Computed values

monoclinic Au3InSbBi [P21/m, no. 11] was studied in GGA-PBEsol, where its softest optical mode frequency at q = 0 (negative if unstable) equals 25.60 cm-1.